Compound  Space group  System  Method  Remark  Result
SrRh6GeAs3  #187  neutral point defect V_{As}, 33-atom cell, μi = μi(pure element)  HSE06  doubtful: it includes the strain energy of another functional's geometry  formation enthalpy 3.08 eV
La4CoNi3O10  #2  -  HISS  -  magnetization M 0.28 μ_B/atom
SnSe5  #12  atomically thin sheet, thickness of 4 layers  HSE12s  -  electron affinity χ 5.21 eV
CaZrIr2  #123  -  HSE06  -  density of states N(E) averaged over approximately EF ± 0.2 eV 0.295 states/eV per atom; mean magnitude of the group velocity on the Fermi surface 7.132 10⁵ m/s
Ti2CoAl3  #194  -  HSE06  doubtful  modulus of rigidity (Hill average) 94.73 GPa; isotropic Young's modulus in the Voigt–Reuss–Hill (VRH) scheme 225.5 GPa; elastic stiffness coefficient c11 249.2 GPa; elastic stiffness coefficient c12 68.90 GPa; elastic stiffness coefficient c13 49.51 GPa; elastic stiffness coefficient c33 257.9 GPa
HfRhPtIn  -  (100) surface slab, thickness: approx. 8 Å  mBEEF  -  work function φ 4.40 eV
Y3Fe4Si4  I-42m  Sc substituting for Y, 1 in 9  r2SCAN  -  density of states N(E) averaged over approximately EF ± 0.4 eV 0.808 states/eV per atom
SrHfV2O8  P-3m1  neutral V interstitial, 36-atom cell  LDA  -  total magnetization of the cell 5 μ_B; largest single-site spin moment (m_max) 1.992 μ_B